First-principles data

Calculations on MgSbAs (Pna21) with DFT-LDA (remark: doubtful: it includes the strain energy of another functional's geometry) yield a mixing enthalpy with respect to Pna21 MgSb2 and Pna21 MgAs2 of 6.754 meV per atom.
With DFT (PBEsol), we obtain for tetragonal IrO2 (P42/mnm, No. 136) (+2% uniaxial deformation along [100], cell otherwise fixed) a DOS within ~0.2 eV of E_F of 0.492 states/eV per atom, a Drude plasma energy ħω_p averaged over directions of 3.875 eV, an orientation-averaged ρλ product of 11.98 10⁻¹⁶ Ω m², a strain-induced change in total energy of 4.356 meV per atom and a σ (uniaxial, tension positive) of 6.510 GPa.
Calculations on tetragonal Ti4Ru (I4/m, No. 87) (in the unit cell of Zr4Ru) with hybrid DFT (HSE06) yield a DOS within ~0.2 eV of E_F of 0.933 states/eV per atom.
With PET-OMAD-S (machine-learned potential), we obtain for tetragonal MgCdSi2As4 (I-4, No. 82) an enthalpy of formation of -0.19 eV per atom.
Calculations on cubic LiAl2 (Fm-3m, No. 225) with DFT-LDA (remark: without LO-TO splitting) yield a highest phonon wavenumber at q = 0 (without LO–TO splitting) of 482 1/cm.
With vdW-DF, we obtain for tetragonal ZrVRu2 (P4/mmm, No. 123) (remark: doubtful: it includes the strain energy of another functional's geometry) a mixing enthalpy with respect to Pm-3m VRu and Pm-3m ZrRu of 86.66 meV per atom.
Calculations on scheelite-type BaWO4 (I41/a) (started as I41/a) with hybrid DFT (HSE06) yield a computed minimum direct energy gap of 6.305 eV.
With PET-OMAD-S (machine-learned potential), we obtain for orthorhombic Zn3Cd2In2S8 (F222, No. 22) an average volume per atom of 22.6 A^3/atom.
With DFT (PBEsol), we obtain for rhombohedral Co4P4SeS3 (R3, No. 146) (biaxially strained by +2.4% in the (10-10) plane) a lowest q = 0 optical phonon frequency ν_opt (minus sign if imaginary) of 174.8 1/cm.
Calculations on monoclinic YBS3 (C2/m, No. 12) (biaxially strained by +2.25% in the (001) plane) with DFT (PBEsol) yield an average volume per atom of 17.9 A^3/atom.
Calculations on monoclinic Sr5MgO6 (C2/m, No. 12) with DFT (PBEsol) yield a lowest q = 0 optical phonon frequency ν_opt (minus sign if imaginary) of -71.07 1/cm, a direction-averaged optical dielectric constant of 3.883 and a directionally averaged long-wavelength refractive index of 1.970.
Calculations on beta-W (+1% uniaxial deformation along [110], cell otherwise fixed) with MACE-MPA-0 (machine-learned potential) (remark: without LO-TO splitting) yield a highest phonon wavenumber at q = 0 (without LO–TO splitting) of 179 1/cm.
With PET-MAD-S 1.6 (machine-learned potential), we obtain for InAlP2 (Pmm2) an average lattice thermal conductivity at 300 K of 25.05 W m⁻¹ K⁻¹ and an orientation-averaged phonon thermal conductivity at 300 K for isotopically pure material of 25.10 W m⁻¹ K⁻¹.
With SevenNet-0+D3(BJ) (machine-learned potential), we obtain for orthorhombic AgSbS2 (Pnma, No. 62) a lowest q = 0 optical phonon frequency ν_opt (minus sign if imaginary) of 12.11 1/cm.
Calculations on cubic NbOsSb (F-43m, No. 216) with MACE-MPA-0 (machine-learned potential) yield a speed of sound (longitudinal, polycrystalline) of 5.261 km s⁻¹, a polycrystalline transverse sound velocity of 2.496 km s⁻¹ and a Θ_D (elastic) of 308.4 K.
Calculations on trigonal TiHf3Mo2C3 (P3m1, No. 156) with MACE-MPA-0 (machine-learned potential) yield a Voigt–Reuss–Hill shear modulus of 53.84 GPa, an aggregate Young's modulus Y (VRH) of 146.7 GPa, an elastic stiffness constant C11 of 330.4 GPa, an elastic stiffness constant C12 of 106.9 GPa, an elastic stiffness constant C13 of 98.90 GPa and an elastic stiffness constant C33 of 323.4 GPa.